Computed values

* Sr<sub>2</sub>InSbO<sub>6</sub> in C2/m, neutral Sr vacancy (V<sub>Sr</sub>), 30-atom supercell, referenced to the pure elements: optPBE-vdW (remark: doubtful: it includes the strain energy of another functional's geometry) formation energy E<sub>f</sub> 9.35 eV